HfSiO4 (I41/amd, #141), vacancy-assisted diffusion of substitutional N on O sites, zircon-type, q = +1 by DFT (r2SCAN) (remark: In r2SCAN a form with the empty site further from the guest, or the host further rearranged, lies up to 0.4 eV below the lowest compact form) => migration barrier (along [1 0 0]) 2.16 eV, top of the highest hop in which the guest moves 2.11 eV, upper bound on the migration barrier (in all three dimensions) 2.62 eV
TaN (P-6m2, #187), vacancy-assisted diffusion of substitutional O on N sites, WC-type by DFT (r2SCAN) => migration barrier (within the (0 0 1) plane) 3.95 eV, top of the highest hop in which the guest moves 3.17 eV, upper bound on the migration barrier (in all three dimensions) 6.30 eV
In2SbAs (P-4m2), In migration by the interstitial mechanism, path: the easiest by r2SCAN+rVV10 on a learned potential's paths => migration barrier 0.83 eV
Y2O3 (Ia-3, #206), vacancy-assisted diffusion of substitutional Cl on O sites, bixbyite, q = +3 by hybrid DFT (HSE06) => migration barrier (in all three dimensions) 1.75 eV, top of the highest hop in which the guest moves 1.74 eV
InGaAs2, Au migration by the interstitial mechanism, ordered zinc-blende, charge +1 by RPA+ on HSE06's orbitals (remark: The program warned of gap_may_close) => migration barrier (within the (0 0 1) plane) 0.43 eV
BeO, interstitial Li diffusion, wurtzite, q = +1 by hybrid DFT (HSE06) (remark: this method missed its lab check) => migration barrier (within the (0 0 1) plane) 1.32 eV
AlAs, interstitial Cu diffusion, q = +1 by hybrid DFT (HSE06) => migration barrier (in all three dimensions) 0.33 eV
YOF, vacancy-mediated Y self-diffusion, rhombohedral, q = -3 by RPA+ on r2SCAN's orbitals (remark: not checked against measurements) => migration barrier (one hop, over the shortest distance, 3.58 Å) 3.40 eV